[r2SCAN molecular dynamics] bare MgO(100), recoil ejection of Mg from the surface, kick along the outward normal to the Mg atom, which has 5 Mg-O bonds to the surface and lies 0.04 Å below the highest atom, 1.41 nm² cell at 0 K, one trajectory after a recoil of 12.64 eV: magnetic moment within the Mg's atomic spheres (at 62.32 fs) = 0.18 μB, magnetic moment within the Mg's atomic spheres (at 86.32 fs) = 0.07 μB
[HSE06] CuAu-I ordered As2GaIn, Si_In defect, ordered alloy, lowest-energy configuration for each charge state (remark: not checked against measurements): lowest principal value of the elastic dipole (positive if it expands the crystal) (charge +1, Fermi level at the valence band top) = -8.2 eV, middle principal value of the elastic dipole (positive if it expands the crystal) (charge +1, Fermi level at the valence band top) = -4.1 eV, highest principal value of the elastic dipole (positive if it expands the crystal) (charge +1, Fermi level at the valence band top) = -4.1 eV
[r2SCAN+rVV10] hydroxylated low-cristobalite SiO2(101) with 4.9 non-geminal silanols per nm², after 3.7 HCl per nm² have adsorbed, lateral cell area of 1.63 nm²: mean Bader charge before the modification (surface Si bonded to 1 Cl of the added atoms) = 3.35 e, mean Bader charge after the modification (surface Si bonded to 1 Cl of the added atoms) = 3.29 e, mean length of the intact back bonds to O before the modification (surface Si bonded to 1 Cl of the added atoms) = 1.617 Å, mean length of the intact back bonds to O after the modification (surface Si bonded to 1 Cl of the added atoms) = 1.611 Å
[transition-state theory on optB88-vdW//r2SCAN+rVV10] a-Ta2O5 (4.7 OH/nm²), reaction O-H* + Ru(EtCp)2 → O-Ru(EtCp)* + EtCpH (Ru(EtCp)2 = bis(ethylcyclopentadienyl)ruthenium) at a full inhibitor layer of acetylacetone (enol) (bound by Hacac + OH* → C5H7O2* + H2O; 3.1 per nm²), lateral cell area 1.27 nm², under 10 Pa of gas (remark: not checked against measurements; crowded by its periodic images; no saddle was found; one patch of a glass that a learned potential made; the products lie above the transition state; the slab has a lower form; with estimated vibrations): log10 of the net rate per site in s⁻¹, ignoring competing reactions (150 °C) = -10.3, log10 of the net rate per site in s⁻¹, ignoring competing reactions (250 °C) = -8.7, log10 of the net rate per site in s⁻¹, ignoring competing reactions (350 °C) = -7.6
[r2SCAN+rVV10//rev-vdW-DF2] the reaction Ta(NH)I5* + H* → Ta(NH)I4* + HI* on N-terminated ε-TaN(10-11) (remark: the same calculation in rev-vdW-DF2 missed its lab check; may include the slab's own magnetism; a pose with a barely broken bond is lower; the barrier may be far too high, as the path may not begin at the reactant's lowest pose; probably too high; only an estimate, as no saddle converged): activation barrier from the separately adsorbed reactants = 2.48 eV
[PBEsol] titanium-doped HfO2 in the polar Pca2_1 phase, Ti on 6.25% of cation sites, fully relaxed, single Hf30Ti2O64 SQS: mean static permittivity (at fixed strain) = 24.5, static permittivity along the long axis a (at fixed strain) = 21.7, static permittivity along b (at fixed strain) = 27.3, static permittivity along the polar axis c (at fixed strain) = 24.4
[rev-vdW-DF2] adsorbed SiH2Cl2 on Mo(321) (remark: some starts fell apart, so it may be short-lived): shortest bond from adsorbate Cl to surface Mo = 2.66 Å, Cl-Si bond length within the adsorbate = 2.10 Å, Si-H bond length within the adsorbate = 1.49 Å
[transition-state theory on HSE06-D3(BJ)//r2SCAN+rVV10] amorphous WO3 with 4.1 OH per nm² (a model of tungsten's native oxide), reaction O-H* + SiMe2(NMe2)2 → O-SiMe2(NMe2)* + HNMe2 (with further changes of bonds; SiMe2(NMe2)2 = bis(dimethylamino)dimethylsilane), 1.46 nm² cell, gas at 10 Pa (remark: r2SCAN+rVV10 missed its lab check on sticking probabilities; a lower path may exist; one patch of a glass that a learned potential made; other bonds change too; the saddle may be that of another motion): log10 of the reverse rate constant in s⁻¹ (250 °C) = 3.1, log10 of the reaction probability per collision (250 °C) = 0.0
[r2SCAN+rVV10//rev-vdW-DF2] PF3 on the Al/Ir-terminated (110) surface of IrAl (remark: the same calculation in rev-vdW-DF2 missed its lab check on binding energies): harmonic free energy of adsorption at 10 Pa (200 °C) = -1.17 eV, harmonic free energy of adsorption at 10 Pa (300 °C) = -0.92 eV, harmonic free energy of adsorption at 10 Pa (400 °C) = -0.67 eV
[HSE06] an O vacancy near the interface of amorphous SiO2 on amorphous InGaZnO4, 3.2 Å into the amorphous SiO2 from interface 1, at a site bonded to 2 Si (remark: one site in one model): net spin moment (charge state 0) = 0.00 μB, shortest distance across the vacancy, Si-Si (charge state 0) = 2.39 Å
[r2SCAN-D4//ωB97X-D3(BJ)] Br-loss channel forming YBr(NH2)⁻ in DEA to gaseous YBr2(NH2) (remark: not checked against measurements): thermochemical threshold energy at 0 K = 3.90 eV
[r2SCAN+rVV10] clean Ge(001)-(2×1) under −3.0% biaxial strain, reaction BH3(g) → BH2* + H* (dissociative adsorption) at the two atoms of one dimer (bare Ge and bare Ge), 2.41 nm² slab cell (remark: other bonds change too): zero-point correction to the reaction energy (from the separated reactants to the product) = 0.06 eV
[CCSD(T)//ωB97X-D3(BJ)] the gas-phase dissociative ionization e⁻ + WSF4 → WF4⁺ + S + 2 e⁻ (remark: not checked against measurements): thermochemical threshold energy at 0 K = 13.95 eV
[r²SCAN] reduced-density amorphous InGaZnO4 (ρ = 5.53 g cm⁻³), O atom (bonded to 2 In and 2 Zn; 2.97 Å from the defect) at an O vacancy holding one H (charge +1; as H on metal; the missing O was bonded to 1 Ga and 2 Zn; nearest metals Ga at 1.7 Å, Zn at 2.0 Å, Ga at 3.0 Å, Zn at 3.1 Å and Ga at 3.7 Å) (remark: such values missed their lab check; a learned potential made the glass): quadrupole coupling C_Q of ¹⁷O = -2.39 MHz, field-gradient asymmetry η = 0.59
[r2SCAN+rVV10] free-standing ZrO2 slab (parent phase: polar orthorhombic Pca21, orientation: (011), cation layers: 8), bare surfaces, in-plane lattice vectors optimized, as-cleaved areas, polar c-axis, faces assigned from the as-cleaved polarization (remark: not checked against measurements; the film left that phase as it relaxed, and what it became depends on the search): excess energy per surface area (mean of both faces, relative to the crystal) = 1.270 J/m², energy relative to the bulk monoclinic (P21/c) phase = 409.5 meV per cation, vacuum level at the polarization's positive face minus that at its negative face = 0.00 eV
[r2SCAN+rVV10//rev-vdW-DF2] Al(CH3)3F(ads) → Al(CH3)2F(ads) + CH3(ads) on γ-TiAl(110) with Al termination (remark: this method puts whole depositions too far uphill; the slab's lower magnetic state isn't used): reaction energy (each species adsorbed separately) = -0.45 eV
[r²SCAN] silicon dangling bond with three carbon back bonds near the interface between SiO2 and the polar surfaces of 4H-SiC, 0.8 Å into the 4H-SiC from interface 1, the Si face, (0001), of 4H-SiC against SiO2, total charge -1, reaction: Si-H + H in a bond of the channel → bare Si + H2 (remark: one path at one site in one model; the bonds that change differ from those named; an end point may not be fully relaxed; more than one step, with one saddle converged; the reactants have a lower arrangement; the same calculation in HSE06 missed its lab check): forward barrier = 0.23 eV
[r²SCAN] amorphous indium gallium zinc oxide with an atomic ratio of In:Ga:Zn = 3:1:2, O atom (bonded to 1 In and 3 Zn; 2.84 Å from the defect) at an O vacancy holding one H (charge +1; as H on metal; the missing O was bonded to 1 In, 1 Ga and 2 Zn; nearest metals Ga at 1.7 Å, In at 2.2 Å, Zn at 2.9 Å, Zn at 3.0 Å and Zn at 3.0 Å) (remark: such values missed their lab check; a learned potential made the glass; includes a lasting rearrangement of the glass): quadrupole coupling C_Q of ¹⁷O = -3.30 MHz, field-gradient asymmetry η = 0.28
[binary-encounter-Bethe (BEB) theory on Hartree-Fock orbitals with an ωB97M-V threshold] gaseous MoCp2(OMe)2, name: bis(cyclopentadienyl)dimethoxomolybdenum (remark: not checked against measurements; Hartree-Fock's electronic state may differ from DFT's): total electron-impact ionization cross section at 50 eV = 33.2 Å², total electron-impact ionization cross section at 70 eV = 35.5 Å², total electron-impact ionization cross section at 100 eV = 34.9 Å², total electron-impact ionization cross section at 200 eV = 28.1 Å², total electron-impact ionization cross section at 500 eV = 16.7 Å², total electron-impact ionization cross section at 1000 eV = 10.2 Å²
[LC-ωPBE-D3(BJ)/SMD//B3LYP-D4 with no outer waters] the aqueous conversion of [AsO2(C2H3O2)(OH)]⁻ (distorted tetrahedral, singlet, ligand bound by 1 carboxyl O) to [AsO(C2H3O2)(OH)3]⁻ (trigonal bipyramidal, singlet, ligand bound by 1 carboxyl O), balanced by liquid water; ligand, in any protonation state: acetate (remark: not checked against measurements): standard Gibbs energy change at 25 °C = 10.1 kJ/mol
[RPBE] 2H-tungsten disulphide (P6_3/mmc), C_S-H_i, C_3v-symmetric center with charge -1, 2H host at measured lattice parameters: bond length H-C (at the defect) = 1.092 Å
[harmonic transition-state theory on r2SCAN+rVV10//rev-vdW-DF2] cyclo[CH2CH2CH2CH2CH2CH2]_ads → cyclo[CH2CH2CH2CH2CH2CH]_ads + H_ads at the cobalt (0001) surface (remark: the same calculation in rev-vdW-DF2 missed its lab check on barriers): log10 of the forward rate constant in s⁻¹ (200 °C) = 3.9, log10 of the forward rate constant in s⁻¹ (300 °C) = 5.4, log10 of the forward rate constant in s⁻¹ (400 °C) = 6.4, log10 of the backward rate constant in s⁻¹ (300 °C, per site at unit coverages) = 6.8, log10 of the reaction probability per collision from the gas (300 °C) = -3.8
[a collision-limit estimate on r2SCAN-D4//PBE0-D3(BJ)] gas-phase reaction ZrEt(OMe)3 → ZrEt(OMe)2 + OMe (remark: not checked against measurements): log10 of an upper bound on the high-pressure rate constant in s⁻¹ (200 °C) = -32.2, log10 of an upper bound on the high-pressure rate constant in s⁻¹ (300 °C) = -23.2, log10 of an upper bound on the high-pressure rate constant in s⁻¹ (400 °C) = -16.9
[r2SCAN+rVV10] α-In2Se3-like monolayer In2S3, biaxial strain of +2%, optimized from a polar starting geometry, lower metal four-coordinate and upper metal six-coordinate (remark: not checked against measurements): valence band maximum relative to the vacuum above (at 0.35 of the way from Γ to M) = -7.478 eV, conduction band minimum relative to the vacuum above (at Γ) = -5.957 eV